Simulation summary

When SiGe5C6 (P31m) is calculated with r²SCAN, the unit-cell edge length a is 5.537 angstrom and the unit-cell parameter c is 5.262 angstrom. We ran GGA-PBE on NiAs-type CrSb (11-20) (4.0 Å film) and found that its ⟨dNN⟩ is 2.705 angstrom, its slab thickness between the outermost nuclei is 2.916 angstrom and its minimum nearest-neighbour distance is 2.705 angstrom. When SnSiGe2 (11-20) (P3m1) (4.2 Å film, hydrogen-capped) is calculated with GGA-PBE, the E_vac − E_VBM is 5.39 eV. When SrZnAlSi2 (11-20) (P3m1) (8.3 Å film) is calculated with PBE+D4, the work function is 4.04 eV. When a slab model of the (100) surface of Ga2O3 (about 12 Å thick, with Al for the outermost Ga) is calculated with HSE06@PBE, the E_vac − E_VBM is 8.02 eV. We ran PET-OMat-S+D3(BJ) (machine-learned potential) on a two-dimensional (2D) nanosheet of As4Se3S3 and found that its ΔE_mix vs. isostructural 2D As2S3 and 2D As2Se3 is 2.601 meV atom⁻¹. We ran GGA-PBE on GaAlSb2 (11-20) (R3m) (6.6 Å film) and found that its γ_surf is 0.52 J/m². When PbF2 (111) (Fm-3m) (3.5 Å film) is calculated with GGA-PBE, the E_vac − E_VBM is 6.82 eV.